Computed values

freestanding ($\bar{1}$11)-oriented monoclinic HfO$_2$ (P21/c) thin film with a thickness of 5 cation layers, with 4 adsorbed HF per face in a 44 Å² surface unit cell by r2SCAN on r2SCAN+rVV10 geometries (remark: not checked against measurements; sensitive to the arrangement of H) -> magnitude of the difference between its faces' vacuum levels 0.00 eV
vacuum-separated Hf$_{0.5}$Zr$_{0.5}$O$_2$ (100) slab containing 6 cation planes and constructed from the antipolar orthorhombic structure (space group Pbca), 10.0 x 5.2 x 5.1 Å reference cell for hkl, interleaved Hf and Zr planes, top and bottom surfaces each with 1 H$_2$O adsorbed per 27 Å² cell by PBEsol on r2SCAN+rVV10 geometries (remark: not checked against measurements; sensitive to the arrangement of H) -> magnitude of the difference between its faces' vacuum levels 0.00 eV
free-standing (101)-oriented anatase TiO$_2$ film (I41/amd, 4 cation layers thick), 2 by 1 cell, each surface having taken up 2 HF for every 39 Å² by PBEsol on r2SCAN+rVV10 geometries (remark: not checked against measurements; sensitive to the arrangement of H) -> magnitude of the difference between its faces' vacuum levels 0.00 eV
freestanding (110)-oriented monoclinic ZrO$_2$ (P21/c) thin film with a thickness of 8 cation layers, with 2 adsorbed H$_2$O per face in a 39 Å² surface unit cell by r2SCAN+rVV10 (remark: not checked against measurements; sensitive to the arrangement of H) -> magnitude of the difference between its faces' vacuum levels 0.02 eV, change in ionisation energy from the bare film (from the bulk band edge, mean of both faces) -0.23 eV